Calculated properties

r²SCAN run on AlGa₂BN₄ (No. 8), at 6 GPa finished: conduction-band effective mass = 0.29 mₑ